DFT results

[HSE06+D3(BJ)] C7H5IO2 (P21, no. 4), P = 1.5 GPa: calculated band gap = 2.89 eV
[HSE06 hybrid DFT] IrPd2 (I4/mmm, no. 139), P = 4 GPa: calculated band gap = 0.00 eV
[mBEEF] ScPd2Sb (Fm-3m, no. 225): calculated band gap = 0.00 eV
[HSE06 hybrid DFT] Ni9ZnSb2 (P4/mmm, no. 123): calculated band gap = 0.00 eV